Calculated properties

formula  symmetry  functional  result  experimental value
ThH₂I₂  R3̄m, #166  r2SCAN+rVV10 shifted to the HSE06 gap  refractive index perpendicular to the c axis at 589 nm 2.58; refractive index nc at 589 nm 2.57  -
BaYAuSe₃  P2₁/m, #11  r2SCAN+rVV10 shifted to the HSE06 gap  n (E ∥ b, λ = 589 nm) 2.86; refractive index at 589 nm nearly normal to the ab plane 2.90; 589 nm refractive index along an indicatrix axis inclined at 3° to a 3.10  -
ZrGeO₄  I4₁/amd, #141  r2SCAN shifted to the HSE06 gap  refractive index perpendicular to the c axis at 589 nm 1.95; refractive index nc at 589 nm 2.03  -
Cs₃Pu₂ZrTe₆  C2/m, #12  r2SCAN+rVV10 shifted to the HSE06 gap  index of refraction at 37° to the b-axis for a wavelength of 589 nm 2.55; principal index of refraction at λ = 589 nm with vibration direction 20° from c 2.78; 589 nm refractive index along an indicatrix axis inclined at 52° to a 2.84  -
KCdZnCl₅  C2/c, #15  r2SCAN+rVV10 shifted to the HSE06 gap  n(589 nm) nearly ⊥ bc 1.74; n (E ∥ b, λ = 589 nm) 1.75; principal index of refraction at λ = 589 nm with vibration direction 8° from c 1.77  -
PbVF7  P-1  r2SCAN+rVV10 shifted to the HSE06 gap  589 nm refractive index along an indicatrix axis inclined at 34° to a 1.97; principal refractive index at 589 nm approximately along b* 1.99; principal index of refraction at λ = 589 nm with vibration direction 21° from c 2.01  -
SrNiF4  P21/c  r2SCAN+U shifted to the HSE06 gap  n(589 nm) nearly ⊥ bc 1.50; n (E ∥ b, λ = 589 nm) 1.52; principal index of refraction at λ = 589 nm with vibration direction 3° from c 1.52  -
Y₂PoSe₂  Immm, #71  r2SCAN+rVV10 shifted to the HSE06 gap  index of refraction along a at a wavelength of 589 nm 3.34; n (E ∥ b, λ = 589 nm) 2.81; refractive index nc at 589 nm 3.18  -
C₁₄H₁₀CdN₂O₅  P2/c, #13  r2SCAN+rVV10 shifted to the HSE06 gap  refractive index at 589 nm nearly normal to the ab plane 1.58; n (E ∥ b, λ = 589 nm) 2.08; 589 nm refractive index along an indicatrix axis inclined at 4° to a 2.32  -
SrAg₂F₄  Cmmm, #65  r2SCAN shifted to the HSE06 gap  index of refraction along a at a wavelength of 589 nm 1.72; n (E ∥ b, λ = 589 nm) 1.70; refractive index nc at 589 nm 1.72  -
CsSrTiF₆  Imma, #74  r2SCAN+U shifted to the HSE06 gap  index of refraction along a at a wavelength of 589 nm 1.48; n (E ∥ b, λ = 589 nm) 1.50; refractive index nc at 589 nm 1.50  -
Sr2ScInTe5  Cmc21  r2SCAN+rVV10 shifted to the HSE06 gap  index of refraction along a at a wavelength of 589 nm 3.50; n (E ∥ b, λ = 589 nm) 3.23; refractive index nc at 589 nm 3.52  -
Rb₂Li₁₄Pd₃O₁₄  Immm, #71  r2SCAN shifted to the HSE06 gap  index of refraction along a at a wavelength of 589 nm 2.21; n (E ∥ b, λ = 589 nm) 2.15; refractive index nc at 589 nm 2.23  -
Ra₂PCl  R3̄m, #166  r2SCAN+rVV10 shifted to the HSE06 gap  refractive index perpendicular to the c axis at 589 nm 2.68; refractive index nc at 589 nm 2.58  -
BaAgP  P6₃/mmc, #194  r2SCAN+rVV10 shifted to the HSE06 gap  refractive index perpendicular to the c axis at 589 nm 4.36; refractive index nc at 589 nm 3.46  -
C₂₂H₁₇As  P2₁, #4  r2SCAN+rVV10 shifted to the HSE06 gap  589 nm refractive index along an indicatrix axis inclined at 11° to a 1.84; n (E ∥ b, λ = 589 nm) 2.04; principal index of refraction at λ = 589 nm with vibration direction 36° from c 2.71  -
Gd₆TcO₁₂  R3̄, #148  r2SCAN shifted to the HSE06 gap  refractive index perpendicular to the c axis at 589 nm 2.33; refractive index nc at 589 nm 2.29  -
ordered SrTe₀.₅S₀.₅  P4/mmm, #123  r2SCAN+rVV10 shifted to the HSE06 gap  refractive index perpendicular to the c axis at 589 nm 2.35; refractive index nc at 589 nm 2.33  -
CrSeBr  Pmmn  r2SCAN+rVV10 shifted to the HSE06 gap  index of refraction along a at a wavelength of 589 nm 3.10; n (E ∥ b, λ = 589 nm) 1.76; refractive index nc at 589 nm 2.82  -
LuAlO₃  P6₃/mmc, #194  r2SCAN shifted to the HSE06 gap  refractive index perpendicular to the c axis at 589 nm 1.90; refractive index nc at 589 nm 1.85  LuAlO3 (Pnma): refractive index = 1.94 (single crystal, at 365 nm, Ce-activated), refractive index = 1.94 (298 K, Ce-activated)
CrP₄O₁₂  P1̄, #2  r2SCAN+U shifted to the HSE06 gap  principal index of refraction at λ = 589 nm with vibration direction 32° from c 1.35; 589 nm refractive index along an indicatrix axis inclined at 37° to a 1.51; principal refractive index at 589 nm approximately along b* 1.66  -
SrAs₂  P2₁/c, #14  r2SCAN+rVV10 shifted to the HSE06 gap  589 nm refractive index along an indicatrix axis inclined at 53° to a 3.31; n (E ∥ b, λ = 589 nm) 3.85; principal index of refraction at λ = 589 nm with vibration direction 15° from c 3.94  -
LaBiO₂S  P3m1, #156  r2SCAN shifted to the HSE06 gap  refractive index perpendicular to the c axis at 589 nm 2.64; refractive index nc at 589 nm 2.68  -
Li₂Sc₂PaSe₆  C2/m, #12  r2SCAN shifted to the HSE06 gap  refractive index at 589 nm normal to the ab plane 2.39; index of refraction along a at a wavelength of 589 nm 2.54; n (E ∥ b, λ = 589 nm) 2.55  -